Computed values

[ωB97M-V/SMD//B3LYP-D4] AlCl2(H2O)-PH2 + H2O2 reaction in water (Al–P bond oxidation, cluster model of AlP), 3 additional explicit water molecules, 1 M etchant, stepwise oxidation (remark: this method missed its lab check; includes the metal's uptake of water; the metal may hold too few waters): electronic energy of the third intermediate relative to the separated reactants, with the bond whole and a new group other than water on the metal = -120.2 kJ/mol, electronic energy of the post-reaction complex with respect to the separated reactants = -513.4 kJ/mol
[ωB97M-V/SMD//B3LYP-D4] the aqueous cleavage of the Si-O bond of SiF-O at a corner of the prism Si6O9, on the edge between its two triangles, whose other corners bear H (a cluster model of SiO2) by HF, 3 further explicit waters, etchant at 1 mol/L, associative path (remark: this method missed its lab check): Eel(INT3, adduct) − Eel(separated reactants) = -26.7 kJ/mol, electronic energy of TS4 (Si–O bond cleavage) relative to the separated reactants = -20.7 kJ/mol, electronic energy of the post-reaction complex with respect to the separated reactants = -26.8 kJ/mol